First-principles data

crystal, system, functional, remark, result
parallel bilayer of SnS2 on GaSe midway between AbbA BcA and AbbA CaB stacking, "stacking written from the bottom layer up, anion sites capitalized, lattice mismatch fully accommodated by strain", optB86b-vdW, not checked against measurements; sensitive to the choice of valence shells, energy measured from the AbbA BcA stacking sequence 19.65 meV per unit cell; vertical distance between the nearest atomic planes of adjacent layers 3.203 angstrom
O vacancy with added N near the interface of monoclinic HfO2(001) on amorphous SiO2, "defect depth 0.2 Å from interface 1, host m-HfO2", DFT-r2SCAN, one site in one model; not checked against measurements, energy required to remove the N atom to a free neutral atom at fixed defect charge 0 5.60 eV; energy required to remove the N atom to a free neutral atom at fixed defect charge -1 8.63 eV; binding energy (positive if bound) relative to a free N atom (Fermi level at the CBM of monoclinic HfO2) 8.63 eV
otherwise clean Si0.25Ge0.75(001)-2×1 with its in-plane lattice constant fixed to that of Si (strain −3.0%), "reaction Cl* + H* → HCl(g) (recombinative desorption) at the two atoms of one dimer (Si-Cl and Si-H), surface cell area 2.36 nm²", r²SCAN+rVV10, one random arrangement of the alloy; the saddle may be that of another motion, ZPE contribution to the activation energy -0.05 eV
Al_Ta substitutional defect in the TaC(001)/m-HfO2(001)/TaC(001) heterostructure, "in the interfacial atomic layer of the electrode at interface 1, 5 C and 1 O nearest neighbours, areal density 7.5×10¹³ cm⁻²", LAK, one site in one model; includes another atom's leaving its site; not checked against measurements, formation energy at the electrode's Fermi level (against fcc Al and bcc Ta) 1.74 eV
electron-impact ion-pair formation from gas-phase BCl(OH) giving B(OH)⁺ and Cl⁻, -, CCSD(T)//ωB97X-D3(BJ), not checked against measurements, thermochemical threshold at 0 K 9.24 eV
WF6 adsorbed on GaN(0001) with OH on 3/4 of the top Ga atoms and H2O on the remaining 1/4, "adsorbed without dissociation, 0.95/nm²", ωB97M-V//r²SCAN+rVV10, "not checked against measurements; the slab has an unscreened polarization field; the surface is metastable, as it has a lower form; a bond of the surface opens", adsorption energy (negative if bound) -1.61 eV
structure obtained from a monolayer of MoS2 by exchanging 2.9 S/nm² for 2 O apiece, "removal of one surface atom as SO2(g), surface unit cell of 1.40 nm²", rev-vdW-DF2//r²SCAN+rVV10, "not checked against measurements; a rebuilt layer, which a real surface needn't reach; an upper bound; this coverage is unstable against its neighbours, or a lower structure was missed", "removal energy at the easiest site found, with any ligands taken from the surface -0.29 eV"
(2×1)-reconstructed Si(100) surface with each dimer atom capped by a single F, "etch step (*Si)2(*SiF)SnF + HF(g) → (*Si)(*SiF)SnF2 + *SiH (HF breaking the Sn-Si back bond; Sn in place of the reacting Si atom), 1.18 nm² supercell", transition-state theory on HSE06-D3(BJ)//r²SCAN+rVV10, r2SCAN+rVV10 missed its lab check on barriers, log10(r/s⁻¹) for barrier crossing per vacant site from the gas at 1 Torr and 25 °C -16.9; log10(r/s⁻¹) for barrier crossing per vacant site from the gas at 1 Torr and 250 °C -8.4; log10(r/s⁻¹) for barrier crossing per vacant site from the gas at 1 Torr and 600 °C -3.8; log10(k/s⁻¹) for barrier crossing from the adsorbed state at 25 °C -15.3; log10(k/s⁻¹) for barrier crossing from the adsorbed state at 250 °C -3.2; log10(k/s⁻¹) for barrier crossing from the adsorbed state at 600 °C 3.3
reaction Rh(EtCp)(cod)(g) → Rh(s) + 39/4 C(s) + 21/4 CH4(g), "cod: 1,5-cyclooctadiene", RPBE//rev-vdW-DF2, "this method missed its lab check, putting depositions too far uphill", "ΔE_rxn (electronic) -4.87 eV; ΔG_rxn (200 °C, each gas at 1 bar) -7.90 eV; ΔG_rxn (300 °C, each gas at 1 bar) -8.46 eV; ΔG_rxn (400 °C, each gas at 1 bar) -9.00 eV"
CH3C(CH3)O adsorbed on the Co(0001) surface, -, rev-vdW-DF2, this method missed its lab check on binding energies, "G_ads (harmonic), 10 Pa, 200 °C 0.47 eV; G_ads (harmonic), 10 Pa, 300 °C 0.75 eV; G_ads (harmonic), 10 Pa, 400 °C 1.03 eV"
amorphous ternary oxide containing gallium and zinc in a mole ratio of 2 to 1, "O atom (neighbours Ga at 1.82 Å (which has 3 O), Ga at 1.88 Å (4 O), Zn at 2.01 Å (4 O); 1.62 Å from the defect) at an O vacancy (charge +1; the missing O was bonded to 3 Ga; nearest metals Ga at 1.5 Å, Ga at 2.2 Å, Ga at 2.6 Å, Zn at 3.3 Å and Ga at 3.3 Å)", LAK on r²SCAN geometries, not checked against measurements; a learned potential made the glass; this form is never the stable one in HSE06, ¹⁷O isotropic hfcc -51.5 MHz; ¹⁷O hyperfine tensor eigenvalue closest to zero -41.6 MHz; ¹⁷O hyperfine coupling A_yy (intermediate-magnitude principal value) -42.1 MHz; oxygen-17 principal hyperfine parameter A of largest magnitude -70.9 MHz
an extra Pb atom in amorphous Si3N4, "charge +2, Fermi level at mid-gap, mean over cells' lowest sites", HSE06 on r²SCAN geometries, not checked against measurements; a learned potential made the glass; the guest binds to a flaw of the glass in some cells, solution energy relative to an isolated Pb atom -0.27 eV